Relaxed structures from a DFT study of a neutral Al atom on Si's site in clean Si(001)-2×1, strained by +1.5% in its plane

They can include metastable forms and reference structures, such as a clean host or a free molecule. Learned potentials proposed many of the starting structures, and made any amorphous part.

A slab (AlH32Si223, net moment 1 μB), relaxed in r2SCAN+rVV10 with the first 64 atoms held:
256
Lattice="15.6054 0 0 0 15.6054 0 0 0 32.5" pbc="T T F"
H 1.144 1.951 6
H 2.758 1.951 6
H 5.045 1.951 6
H 6.659 1.951 6
H 8.946 1.951 6
H 10.56 1.951 6
H 12.848 1.951 6
H 14.462 1.951 6
H 1.144 5.852 6
H 2.758 5.852 6
H 5.045 5.852 6
H 6.659 5.852 6
H 8.946 5.852 6
H 10.56 5.852 6
H 12.848 5.852 6
H 14.462 5.852 6
H 1.144 9.753 6
H 2.758 9.753 6
H 5.045 9.753 6
H 6.659 9.753 6
H 8.946 9.753 6
H 10.56 9.753 6
H 12.848 9.753 6
H 14.462 9.753 6
H 1.144 13.655 6
H 2.758 13.655 6
H 5.045 13.655 6
H 6.659 13.655 6
H 8.946 13.655 6
H 10.56 13.655 6
H 12.848 13.655 6
H 14.462 13.655 6
Si 0 1.951 6.955
Si 3.901 1.951 6.955
Si 7.803 1.951 6.955
Si 11.704 1.951 6.955
Si 0 5.852 6.955
Si 3.901 5.852 6.955
Si 7.803 5.852 6.955
Si 11.704 5.852 6.955
Si 0 9.753 6.955
Si 3.901 9.753 6.955
Si 7.803 9.753 6.955
Si 11.704 9.753 6.955
Si 0 13.655 6.955
Si 3.901 13.655 6.955
Si 7.803 13.655 6.955
Si 11.704 13.655 6.955
Si 0 0 8.3
Si 3.901 0 8.3
Si 7.803 0 8.3
Si 11.704 0 8.3
Si 0 3.901 8.3
Si 3.901 3.901 8.3
Si 7.803 3.901 8.3
Si 11.704 3.901 8.3
Si 0 7.803 8.3
Si 3.901 7.803 8.3
Si 7.803 7.803 8.3
Si 11.704 7.803 8.3
Si 0 11.704 8.3
Si 3.901 11.704 8.3
Si 7.803 11.704 8.3
Si 11.704 11.704 8.3
Si 1.951 -0.001 9.64
Si 5.852 0 9.646
Si 9.753 0 9.639
Si 13.654 0 9.646
Si 1.951 3.902 9.639
Si 5.852 3.902 9.646
Si 9.753 3.902 9.638
Si 13.654 3.902 9.646
Si 1.951 7.802 9.639
Si 5.853 7.802 9.646
Si 9.754 7.802 9.638
Si 13.654 7.802 9.646
Si 1.951 11.704 9.639
Si 5.852 11.704 9.646
Si 9.753 11.704 9.638
Si 13.654 11.704 9.646
Si 1.952 1.951 10.979
Si 5.853 1.952 10.992
Si 9.753 1.951 10.978
Si 13.654 1.951 10.993
Si 1.951 5.852 10.98
Si 5.853 5.852 10.992
Si 9.753 5.852 10.978
Si 13.654 5.852 10.993
Si 1.952 9.753 10.979
Si 5.853 9.753 10.992
Si 9.753 9.753 10.978
Si 13.653 9.753 10.992
Si 1.951 13.653 10.981
Si 5.853 13.655 10.992
Si 9.752 13.654 10.978
Si 13.652 13.655 10.992
Si 0.008 1.952 12.329
Si 3.895 1.953 12.329
Si 7.812 1.951 12.33
Si 11.695 1.952 12.33
Si 0.008 5.853 12.329
Si 3.895 5.852 12.329
Si 7.812 5.852 12.33
Si 11.694 5.852 12.329
Si 0.007 9.752 12.327
Si 3.896 9.752 12.328
Si 7.812 9.751 12.329
Si 11.694 9.753 12.329
Si 0.004 13.653 12.328
Si 3.896 13.655 12.331
Si 7.812 13.654 12.33
Si 11.693 13.654 12.329
Si 0.009 -0.001 13.669
Si 3.891 0.003 13.672
Si 7.813 0.001 13.673
Si 11.686 0.001 13.671
Si 0.015 3.903 13.672
Si 3.896 3.903 13.675
Si 7.82 3.902 13.674
Si 11.694 3.903 13.675
Si 0.007 7.803 13.673
Si 3.889 7.802 13.673
Si 7.812 7.802 13.675
Si 11.685 7.803 13.673
Si 0.009 11.701 13.671
Si 3.897 11.702 13.672
Si 7.819 11.702 13.672
Si 11.691 11.703 13.673
Si 1.95 0 15.036
Si 5.852 0.003 14.993
Si 9.749 0.002 15.046
Si 13.649 0 14.983
Si 1.956 3.905 15.04
Si 5.861 3.904 14.993
Si 9.757 3.904 15.048
Si 13.658 3.904 14.991
Si 1.948 7.805 15.04
Si 5.85 7.801 14.995
Si 9.748 7.801 15.048
Si 13.647 7.802 14.989
Si 1.953 11.705 15.032
Si 5.861 11.699 14.992
Si 9.755 11.7 15.047
Si 13.651 11.697 14.992
Si 13.654 1.949 16.316
Si 5.861 1.955 16.328
Si 5.858 5.852 16.33
Si 13.651 5.856 16.324
Si 5.855 9.75 16.33
Si 13.638 9.745 16.331
Si 5.856 13.653 16.319
Si 13.657 13.654 16.313
Si 1.951 1.951 16.389
Si 9.754 1.953 16.403
Si 1.952 5.856 16.396
Si 9.752 5.853 16.407
Si 9.747 9.749 16.407
Si 1.945 9.76 16.387
Si 1.958 13.653 16.387
Si 9.753 13.654 16.396
Si 3.941 1.952 17.693
Si 7.77 1.961 17.721
Si 11.748 1.954 17.703
Si 15.565 1.951 17.692
Si 3.942 5.858 17.704
Si 7.766 5.854 17.721
Si 11.743 5.853 17.712
Si 15.565 5.858 17.698
Si 7.763 9.742 17.724
Si 11.726 9.737 17.727
Si 3.933 9.765 17.693
Si 15.56 9.757 17.692
Si 3.947 13.649 17.699
Si 7.764 13.652 17.704
Si 11.747 13.652 17.694
Si 15.574 13.657 17.686
Si 3.932 3.898 19.038
Si 15.52 3.902 19.032
Si 3.967 7.823 19.031
Si 15.56 7.812 19.038
Si 11.741 11.706 19.044
Si 15.534 11.71 19.027
Si 3.986 15.604 19.03
Si 7.774 15.603 19.048
Si 11.795 15.602 19.034
Si 15.584 15.603 19.031
Si 7.736 3.911 19.077
Si 11.742 3.903 19.051
Si 7.761 7.792 19.085
Si 11.747 7.782 19.089
Si 3.944 11.705 19.054
Si 7.723 11.703 19.05
Si 1.912 3.898 20.251
Si 9.747 3.912 20.3
Si 1.968 7.81 20.253
Si 1.922 11.704 20.259
Si 9.728 11.693 20.261
Si 1.992 15.604 20.255
Si 9.796 15.581 20.258
Si 9.751 7.751 20.356
Si 5.809 3.917 20.507
Si 13.634 3.908 20.508
Si 5.843 7.823 20.507
Si 13.678 7.811 20.509
Si 5.833 11.702 20.526
Si 13.642 11.715 20.487
Si 5.877 15.602 20.497
Si 13.7 15.601 20.488
Si 1.959 1.949 21.568
Si 9.825 1.933 21.556
Si 1.896 5.852 21.554
Si 1.958 9.755 21.575
Si 9.761 9.756 21.591
Si 9.768 13.64 21.582
Si 1.96 13.655 21.571
Si 9.762 5.78 21.741
Si 13.688 1.94 21.873
Si 5.834 1.952 21.876
Si 5.722 5.875 21.872
Si 13.67 5.865 21.902
Si 5.876 9.758 21.934
Si 13.679 9.778 21.879
Si 5.859 13.664 21.906
Si 13.676 13.656 21.883
Si 7.93 1.947 23.048
Si 3.778 1.853 23.118
Si 11.637 1.852 23.084
Si 0.132 2.05 23.104
Si 0.108 5.753 23.112
Si 3.694 5.972 23.081
Si 3.785 9.656 23.121
Si 11.625 9.706 23.098
Si 0.128 9.867 23.109
Si 0.132 13.555 23.109
Si 7.934 13.566 23.124
Si 3.785 13.761 23.117
Si 11.616 13.757 23.104
Si 11.651 5.95 23.162
Si 7.966 9.917 23.159
Al 7.673 5.953 23.322
Si 1.006 0.001 23.841
Si 2.88 3.906 23.832
Si 0.986 7.81 23.841
Si 2.902 11.709 23.845
Si 10.717 11.734 23.843
Si 8.905 15.573 23.799
Si 8.796 3.942 23.899
Si 8.893 7.925 23.941
Si 11.084 3.88 24.127
Si 3.23 0.003 24.53
Si 11.114 0.006 24.514
Si 0.659 3.899 24.52
Si 3.207 7.807 24.526
Si 11.132 7.865 24.495
Si 0.677 11.711 24.528
Si 8.493 11.759 24.57

A slab (AlH32Si223, net moment 1 μB), relaxed in r2SCAN+rVV10 with the first 64 atoms held:
256
Lattice="15.6054 0 0 0 15.6054 0 0 0 32.5" pbc="T T F"
H 1.144 1.951 6
H 2.758 1.951 6
H 5.045 1.951 6
H 6.659 1.951 6
H 8.946 1.951 6
H 10.56 1.951 6
H 12.848 1.951 6
H 14.462 1.951 6
H 1.144 5.852 6
H 2.758 5.852 6
H 5.045 5.852 6
H 6.659 5.852 6
H 8.946 5.852 6
H 10.56 5.852 6
H 12.848 5.852 6
H 14.462 5.852 6
H 1.144 9.753 6
H 2.758 9.753 6
H 5.045 9.753 6
H 6.659 9.753 6
H 8.946 9.753 6
H 10.56 9.753 6
H 12.848 9.753 6
H 14.462 9.753 6
H 1.144 13.655 6
H 2.758 13.655 6
H 5.045 13.655 6
H 6.659 13.655 6
H 8.946 13.655 6
H 10.56 13.655 6
H 12.848 13.655 6
H 14.462 13.655 6
Si 0 1.951 6.955
Si 3.901 1.951 6.955
Si 7.803 1.951 6.955
Si 11.704 1.951 6.955
Si 0 5.852 6.955
Si 3.901 5.852 6.955
Si 7.803 5.852 6.955
Si 11.704 5.852 6.955
Si 0 9.753 6.955
Si 3.901 9.753 6.955
Si 7.803 9.753 6.955
Si 11.704 9.753 6.955
Si 0 13.655 6.955
Si 3.901 13.655 6.955
Si 7.803 13.655 6.955
Si 11.704 13.655 6.955
Si 0 0 8.3
Si 3.901 0 8.3
Si 7.803 0 8.3
Si 11.704 0 8.3
Si 0 3.901 8.3
Si 3.901 3.901 8.3
Si 7.803 3.901 8.3
Si 11.704 3.901 8.3
Si 0 7.803 8.3
Si 3.901 7.803 8.3
Si 7.803 7.803 8.3
Si 11.704 7.803 8.3
Si 0 11.704 8.3
Si 3.901 11.704 8.3
Si 7.803 11.704 8.3
Si 11.704 11.704 8.3
Si 1.951 0 9.639
Si 5.852 0.001 9.646
Si 9.753 0 9.639
Si 13.655 0.002 9.645
Si 1.95 3.902 9.639
Si 5.852 3.902 9.646
Si 9.753 3.902 9.639
Si 13.655 3.902 9.646
Si 1.951 7.802 9.639
Si 5.852 7.802 9.646
Si 9.754 7.802 9.639
Si 13.655 7.802 9.646
Si 1.95 11.704 9.639
Si 5.852 11.703 9.646
Si 9.753 11.704 9.639
Si 13.655 11.702 9.645
Si 1.951 1.951 10.98
Si 5.852 1.952 10.992
Si 9.753 1.951 10.98
Si 13.655 1.952 10.993
Si 1.951 5.852 10.98
Si 5.852 5.852 10.993
Si 9.753 5.852 10.98
Si 13.655 5.852 10.993
Si 1.951 9.753 10.98
Si 5.852 9.752 10.992
Si 9.753 9.753 10.98
Si 13.654 9.752 10.993
Si 1.951 13.655 10.979
Si 5.852 13.655 10.99
Si 9.753 13.655 10.979
Si 13.655 13.655 10.987
Si 0.008 1.952 12.33
Si 3.895 1.953 12.329
Si 7.809 1.952 12.329
Si 11.696 1.953 12.33
Si 0.008 5.852 12.33
Si 3.894 5.852 12.331
Si 7.81 5.852 12.331
Si 11.696 5.852 12.33
Si 0.008 9.751 12.33
Si 3.895 9.752 12.33
Si 7.81 9.751 12.329
Si 11.696 9.752 12.33
Si 0.004 13.654 12.325
Si 3.895 13.655 12.328
Si 7.809 13.654 12.328
Si 11.699 13.655 12.325
Si 0.007 -0.002 13.669
Si 3.889 0.001 13.67
Si 7.809 0 13.67
Si 11.692 -0.001 13.668
Si 0.016 3.902 13.675
Si 3.895 3.902 13.676
Si 7.816 3.902 13.675
Si 11.695 3.903 13.676
Si 0.009 7.801 13.676
Si 3.888 7.802 13.675
Si 7.809 7.802 13.676
Si 11.688 7.802 13.675
Si 0.011 11.705 13.669
Si 3.895 11.704 13.671
Si 7.816 11.703 13.671
Si 11.697 11.705 13.67
Si 5.848 0.002 14.992
Si 9.751 -0.001 15.032
Si 13.651 0.003 14.991
Si 1.956 3.903 15.044
Si 5.857 3.904 14.998
Si 9.755 3.904 15.045
Si 13.66 3.903 14.993
Si 1.949 7.801 15.045
Si 5.847 7.8 14.998
Si 9.748 7.801 15.044
Si 13.649 7.801 14.994
Si 1.953 11.705 15.032
Si 5.857 11.702 14.994
Si 9.758 11.706 15.035
Si 13.658 11.7 14.992
Si 1.946 15.603 15.034
Si 5.854 1.951 16.328
Si 13.656 1.954 16.329
Si 5.851 5.853 16.337
Si 13.655 5.852 16.329
Si 13.654 9.749 16.33
Si 5.85 9.752 16.33
Si 5.852 13.655 16.323
Si 13.655 13.655 16.319
Si 1.95 1.945 16.387
Si 9.756 1.944 16.387
Si 1.958 5.852 16.405
Si 9.746 5.853 16.405
Si 1.948 9.76 16.387
Si 9.754 9.759 16.389
Si 1.957 13.653 16.389
Si 9.747 13.657 16.389
Si 3.931 1.948 17.697
Si 7.777 1.948 17.699
Si 11.738 1.956 17.702
Si 15.574 1.954 17.704
Si 3.942 5.852 17.725
Si 7.761 5.853 17.724
Si 11.739 5.852 17.705
Si 15.571 5.853 17.706
Si 11.736 9.75 17.706
Si 15.572 9.749 17.704
Si 3.927 9.756 17.7
Si 7.774 9.756 17.699
Si 3.942 13.651 17.705
Si 7.763 13.659 17.706
Si 11.735 13.658 17.691
Si 15.574 13.652 17.69
Si 11.775 0.001 19.036
Si 7.723 3.883 19.05
Si 7.72 11.706 19.044
Si 11.73 11.711 19.035
Si 15.536 11.705 19.036
Si 3.982 15.603 19.043
Si 15.582 15.599 19.033
Si 7.764 0.004 19.055
Si 3.941 3.883 19.051
Si 11.725 3.904 19.054
Si 15.54 3.906 19.053
Si 3.977 7.82 19.053
Si 7.761 7.819 19.055
Si 11.772 7.797 19.055
Si 15.587 7.8 19.055
Si 3.939 11.701 19.054
Si 9.781 0.002 20.274
Si 1.931 3.904 20.29
Si 9.718 3.921 20.294
Si 1.985 7.784 20.303
Si 9.774 7.8 20.291
Si 1.924 11.703 20.274
Si 9.72 11.711 20.264
Si 1.983 15.599 20.265
Si 5.829 3.861 20.492
Si 13.626 3.896 20.494
Si 5.872 7.846 20.494
Si 13.686 7.809 20.495
Si 5.829 11.717 20.521
Si 13.626 11.717 20.477
Si 5.872 15.591 20.52
Si 13.686 15.592 20.475
Si 1.944 1.942 21.578
Si 9.774 1.964 21.592
Si 9.768 5.854 21.65
Si 1.928 9.747 21.593
Si 9.758 9.763 21.579
Si 1.951 13.653 21.583
Si 9.752 13.658 21.583
Si 1.935 5.844 21.651
Si 5.818 1.937 21.887
Si 13.67 1.925 21.857
Al 5.843 5.852 21.926
Si 13.661 5.853 21.874
Si 5.875 9.768 21.891
Si 13.649 9.779 21.86
Si 5.849 13.654 21.912
Si 13.657 13.655 21.878
Si 11.634 1.818 23.089
Si 3.753 1.856 23.133
Si 0.099 2.023 23.096
Si 7.899 1.969 23.097
Si 0.07 5.728 23.122
Si 11.644 5.978 23.119
Si 3.795 9.727 23.104
Si 11.609 9.683 23.092
Si 7.946 9.848 23.132
Si 0.079 9.883 23.093
Si 7.922 13.534 23.129
Si 0.109 13.562 23.105
Si 11.597 13.749 23.101
Si 3.778 13.775 23.131
Si 7.931 5.839 23.206
Si 3.76 5.874 23.214
Si 2.861 11.747 23.841
Si 10.711 11.712 23.836
Si 0.996 15.599 23.836
Si 8.841 15.561 23.84
Si 2.802 3.869 23.899
Si 10.98 3.888 23.925
Si 0.728 7.817 23.947
Si 8.9 7.837 23.899
Si 8.705 3.882 24.216
Si 2.997 7.824 24.246
Si 0.569 3.86 24.525
Si 11.135 7.845 24.519
Si 0.636 11.717 24.516
Si 8.491 11.698 24.547
Si 11.069 15.592 24.512
Si 3.216 0.007 24.55

A slab (AlH32Si223, net moment 0.1 μB), relaxed in r2SCAN+rVV10 with the first 64 atoms held:
256
Lattice="15.6054 0 0 0 15.6054 0 0 0 32.5" pbc="T T F"
H 1.144 1.951 6
H 2.758 1.951 6
H 5.045 1.951 6
H 6.659 1.951 6
H 8.946 1.951 6
H 10.56 1.951 6
H 12.848 1.951 6
H 14.462 1.951 6
H 1.144 5.852 6
H 2.758 5.852 6
H 5.045 5.852 6
H 6.659 5.852 6
H 8.946 5.852 6
H 10.56 5.852 6
H 12.848 5.852 6
H 14.462 5.852 6
H 1.144 9.753 6
H 2.758 9.753 6
H 5.045 9.753 6
H 6.659 9.753 6
H 8.946 9.753 6
H 10.56 9.753 6
H 12.848 9.753 6
H 14.462 9.753 6
H 1.144 13.655 6
H 2.758 13.655 6
H 5.045 13.655 6
H 6.659 13.655 6
H 8.946 13.655 6
H 10.56 13.655 6
H 12.848 13.655 6
H 14.462 13.655 6
Si 0 1.951 6.955
Si 3.901 1.951 6.955
Si 7.803 1.951 6.955
Si 11.704 1.951 6.955
Si 0 5.852 6.955
Si 3.901 5.852 6.955
Si 7.803 5.852 6.955
Si 11.704 5.852 6.955
Si 0 9.753 6.955
Si 3.901 9.753 6.955
Si 7.803 9.753 6.955
Si 11.704 9.753 6.955
Si 0 13.655 6.955
Si 3.901 13.655 6.955
Si 7.803 13.655 6.955
Si 11.704 13.655 6.955
Si 0 0 8.3
Si 3.901 0 8.3
Si 7.803 0 8.3
Si 11.704 0 8.3
Si 0 3.901 8.3
Si 3.901 3.901 8.3
Si 7.803 3.901 8.3
Si 11.704 3.901 8.3
Si 0 7.803 8.3
Si 3.901 7.803 8.3
Si 7.803 7.803 8.3
Si 11.704 7.803 8.3
Si 0 11.704 8.3
Si 3.901 11.704 8.3
Si 7.803 11.704 8.3
Si 11.704 11.704 8.3
Si 1.95 0 9.639
Si 5.852 0.001 9.646
Si 9.753 0 9.639
Si 13.655 0.002 9.645
Si 1.951 3.902 9.639
Si 5.852 3.902 9.646
Si 9.754 3.902 9.639
Si 13.655 3.902 9.646
Si 1.95 7.802 9.639
Si 5.852 7.802 9.646
Si 9.753 7.802 9.639
Si 13.655 7.802 9.646
Si 1.951 11.704 9.639
Si 5.852 11.703 9.646
Si 9.754 11.704 9.639
Si 13.655 11.702 9.645
Si 1.951 1.951 10.98
Si 5.852 1.952 10.992
Si 9.753 1.951 10.98
Si 13.654 1.952 10.993
Si 1.951 5.852 10.98
Si 5.852 5.852 10.993
Si 9.753 5.852 10.98
Si 13.655 5.852 10.993
Si 1.951 9.753 10.98
Si 5.852 9.752 10.992
Si 9.753 9.753 10.98
Si 13.655 9.752 10.993
Si 1.951 13.655 10.979
Si 5.852 13.655 10.99
Si 9.754 13.655 10.979
Si 13.655 13.655 10.987
Si 0.007 1.952 12.33
Si 3.894 1.953 12.33
Si 7.81 1.952 12.33
Si 11.696 1.952 12.33
Si 0.008 5.851 12.33
Si 3.894 5.853 12.33
Si 7.81 5.851 12.33
Si 11.696 5.853 12.33
Si 0.008 9.752 12.33
Si 3.894 9.752 12.33
Si 7.81 9.751 12.329
Si 11.697 9.751 12.33
Si 0.004 13.654 12.325
Si 3.895 13.655 12.328
Si 7.809 13.654 12.328
Si 11.7 13.655 12.325
Si 0.012 -0.001 13.669
Si 3.895 0.001 13.671
Si 7.816 0 13.671
Si 11.698 -0.001 13.67
Si 0.009 3.902 13.676
Si 3.887 3.903 13.675
Si 7.809 3.902 13.676
Si 11.688 3.903 13.675
Si 0.016 7.801 13.675
Si 3.895 7.802 13.676
Si 7.816 7.801 13.675
Si 11.695 7.802 13.676
Si 0.006 11.705 13.67
Si 3.888 11.704 13.67
Si 7.81 11.703 13.67
Si 11.692 11.705 13.668
Si 1.952 -0.001 15.032
Si 5.857 0.002 14.992
Si 13.658 0.003 14.992
Si 1.948 3.904 15.045
Si 5.846 3.904 14.997
Si 9.748 3.903 15.044
Si 13.649 3.903 14.994
Si 1.956 7.801 15.044
Si 5.857 7.8 14.997
Si 9.756 7.8 15.045
Si 13.66 7.801 14.994
Si 1.946 11.707 15.034
Si 5.848 11.702 14.992
Si 9.752 11.705 15.032
Si 13.651 11.701 14.992
Si 9.758 15.602 15.034
Si 5.849 1.952 16.328
Si 13.654 1.955 16.33
Si 5.852 5.852 16.337
Si 13.655 5.852 16.329
Si 13.655 9.75 16.329
Si 5.855 9.752 16.327
Si 5.852 13.654 16.323
Si 13.655 13.655 16.32
Si 1.947 1.944 16.388
Si 9.755 1.944 16.388
Si 1.957 5.853 16.405
Si 9.747 5.851 16.405
Si 1.949 9.76 16.388
Si 9.757 9.76 16.387
Si 1.956 13.657 16.389
Si 9.748 13.652 16.389
Si 3.926 1.948 17.699
Si 7.772 1.948 17.695
Si 11.736 1.953 17.705
Si 15.572 1.957 17.705
Si 3.942 5.852 17.723
Si 7.762 5.852 17.723
Si 11.74 5.852 17.707
Si 15.57 5.852 17.707
Si 11.738 9.747 17.704
Si 3.932 9.756 17.695
Si 7.777 9.756 17.698
Si 15.573 9.751 17.705
Si 3.941 13.659 17.704
Si 7.763 13.65 17.704
Si 11.736 13.651 17.692
Si 15.574 13.658 17.692
Si 15.534 0.001 19.037
Si 3.941 7.821 19.05
Si 7.725 7.821 19.05
Si 3.984 11.706 19.041
Si 11.776 11.703 19.038
Si 15.581 11.711 19.037
Si 7.72 15.603 19.041
Si 11.729 15.598 19.037
Si 3.939 0.003 19.053
Si 3.978 3.883 19.051
Si 7.762 3.883 19.05
Si 11.773 3.905 19.053
Si 15.586 3.905 19.057
Si 11.724 7.799 19.057
Si 15.537 7.799 19.053
Si 7.765 11.7 19.054
Si 1.923 0.002 20.273
Si 1.986 3.922 20.302
Si 9.775 3.901 20.285
Si 1.93 7.803 20.285
Si 9.717 7.782 20.299
Si 1.986 11.71 20.263
Si 9.781 11.702 20.273
Si 9.718 15.599 20.262
Si 5.873 3.861 20.491
Si 13.685 3.896 20.498
Si 5.83 7.843 20.49
Si 13.625 7.808 20.497
Si 5.874 11.718 20.519
Si 13.685 11.717 20.48
Si 5.83 15.592 20.519
Si 13.625 15.592 20.48
Si 9.757 1.941 21.577
Si 1.927 1.96 21.594
Si 9.77 5.843 21.647
Si 1.934 5.863 21.647
Si 9.776 9.742 21.594
Si 1.947 9.763 21.577
Si 1.954 13.657 21.581
Si 9.75 13.652 21.581
Si 5.88 1.937 21.887
Si 13.643 1.925 21.865
Al 5.851 5.853 21.925
Si 13.656 5.852 21.879
Si 5.822 9.766 21.886
Si 13.668 9.779 21.864
Si 5.851 13.655 21.908
Si 13.655 13.655 21.883
Si 0.076 1.819 23.097
Si 7.947 1.859 23.132
Si 3.801 1.974 23.098
Si 11.602 2.028 23.097
Si 11.636 5.725 23.122
Si 0.07 5.979 23.123
Si 0.102 9.676 23.098
Si 7.901 9.73 23.098
Si 3.755 9.845 23.133
Si 11.63 9.885 23.096
Si 3.782 13.531 23.13
Si 11.591 13.565 23.103
Si 0.113 13.745 23.104
Si 7.921 13.779 23.129
Si 3.763 5.836 23.208
Si 7.939 5.87 23.207
Si 0.998 11.706 23.836
Si 8.832 11.749 23.839
Si 2.87 15.56 23.84
Si 10.706 15.603 23.836
Si 0.723 3.887 23.944
Si 8.906 3.87 23.899
Si 2.795 7.835 23.899
Si 10.977 7.817 23.936
Si 2.993 3.881 24.223
Si 8.706 7.823 24.229
Si 11.139 3.861 24.538
Si 0.563 7.843 24.54
Si 11.057 11.721 24.512
Si 0.645 15.588 24.514
Si 8.485 0.009 24.551
Si 3.219 11.695 24.551
